First-principles data

Crystal  Space group  Theory  Result
Br6 Na2 Sb1 Tl1  R3, No. 146  r2SCAN+rVV10  me* 1.60 mₑ
La2CoPtGe4  Amm2  r2SCAN  lanthanum 5d density of states at the Fermi energy per eV per lanthanum atom 0.45; lanthanum 4f density of states at the Fermi energy per eV per lanthanum atom 0.082; cobalt 3d density of states at the Fermi energy per eV per cobalt atom 0.69; platinum 5d density of states at the Fermi energy per eV per platinum atom 0.18; germanium 4s density of states at the Fermi energy per eV per germanium atom 0.042; germanium 4p density of states at the Fermi energy per eV per germanium atom 0.25